Simulation summary

PBEsol predicts that CoNiSnSb [No. 51] has a density of states within about 0.4 eV of the Fermi energy of 0.678 states/eV per atom, a VRH shear modulus G of 65.97 GPa, a modulus of elasticity (Hill average) of 170.9 GPa, a maximum zone-centre phonon frequency ω$_{max}$ of the modelled cell of 271.5 cm⁻¹, a Voigt-Reuss-Hill Poisson ratio ν$_{VRH}$ of 0.295 and a longitudinal wave speed c$_L$ in a polycrystal of 5.023 km/s.
HSE12 gives a (0001) film of Pt2Cu (about 13 Å thick, with Ni for the outermost Pt) (remark: doubtful) a net magnetization of 0.36 μ_B/atom.